r2SCAN meta-GGA run on L12 scandium trialuminide, In-on-Al substitution (remark: not checked against measurements) finished: lowest eigenvalue of the elastic dipole tensor (positive for lattice expansion) = 3.5 eV, intermediate eigenvalue of the elastic dipole tensor (positive for lattice expansion) = 4.4 eV, largest eigenvalue of the defect force-dipole tensor (positive when the defect expands the lattice) = 4.4 eV
transition-state theory on PBE0-D3(BJ) run on gas-phase reaction Ru(EtCp)Me(CO)2 + H2 → RuHMe(CO)2 + EtCpH (remark: not checked against measurements; the saddle lies below the separated products; oxidative addition wasn't searched) finished: log10 of the reaction frequency per molecule (s⁻¹) in 100 Pa of co-reactant at 200 °C = -18.8, log10 of the reaction frequency per molecule (s⁻¹) in 100 Pa of co-reactant at 300 °C = -14.8, log10 of the reaction frequency per molecule (s⁻¹) in 100 Pa of co-reactant at 400 °C = -12.0